Calculated properties

compound	symmetry	theory	result
MoPt3	Pmmn	DFT (r2SCAN)	ρ 18.61 g/cm3; ΔE vs. competing phases 18 meV per atom; E_coh per atom 5.97 eV per atom; DOS(EF) 0.71 per eV per atom
Co4MnNb3B2	P4/mbm, #127	DFT (r2SCAN)	ρ 8.44 g/cm3; E_coh per atom 5.67 eV per atom; DOS(EF) 0.513 per eV per atom